[rev-vdW-DF2] CCO on Ru(101̄1): smallest bond length between C of the adsorbate and Ru of the surface = 2.16 angstrom, d(C–C) in the adsorbate = 1.34 angstrom, carbon–oxygen bond length in the adsorbate = 1.16 angstrom